DFT results

At the RPBE ΔSCF on r2SCAN+rVV10 geometries level, a surface Ni atom (bonded to 5 Si, and to B of the adsorbate; 0.1 Å below the adsorbate-free surface's top heavy atom) beside intact adsorbed BH3 on clean NiSi(010) surface (indexed in Pnma with b as the shortest axis) (adsorption density 0.89 nm⁻²) (remark: its lab check passed, but had no case like this; the thin slab distorts; the surface is metastable, as it has a lower form; its calibration, in a metal, may not carry over) shows a core-level Ni 2p3/2 binding energy (from the Fermi level, calibrated to one measured line) of 853.09 eV.